We ran r2SCAN+rVV10 on Au1 Pd2 Te4 (No. 12) and found that its K0 is 73 GPa.

When Au7 Pd1 Sr2 (No. 115) is calculated with r²SCAN, the mean atoms-in-molecules (AIM) charge on Sr is 1.48 e, the mean atoms-in-molecules (AIM) charge on Pd is -0.11 e and the mean atoms-in-molecules (AIM) charge on Au is -0.41 e.

When calcium hexafluoroplatinate (CaPtF6) (No. 148) is calculated with r²SCAN, the 5d-projected electron count per Pt site in the occupied bands is 7.3, the Pt 5d-band center vs. VBM (occupied states) is -3.08 eV, the 2p-projected electron count per F site in the occupied bands is 5.6 and the F 2p-band center vs. VBM (occupied states) is -3.35 eV.

When Co1 Ta8 (No. 139) is calculated with r²SCAN, the plasma frequency ωp is 4.96 eV, the rms electron group velocity at EF is 4.35 ×10⁵ m/s, the λ × ρ0 is 9.50 ×10⁻¹⁶ Ω m², the ωp,min is 4.23 eV, the maximum plasma energy ħω_p is 6.16 eV and the ρλ product along the best axis is 5.91 ×10⁻¹⁶ Ω m².